First-principles data

formula; symmetry; method; remark; net magnetic moment μ [Bohr magnetons per atom]
CoMnF₄; Cmmm, no. 65; r2SCAN meta-GGA; not the ground state; 1.33